Task: estimate the SevenNet-l3i5+D3(BJ) (machine-learned potential) result for a 2D slab of monoclinic Sb<sub>3</sub>AsS<sub>6</sub> (space group #11) (1 layer thick).
Answer: formation enthalpy -0.23 eV atom⁻¹

Q: What does DFT-HSE06 give for TaCo4Ga3 (space group I4/mmm) (remark: doubtful: it includes the strain energy of another functional's geometry)?
A: The formation enthalpy is -0.27 eV atom⁻¹.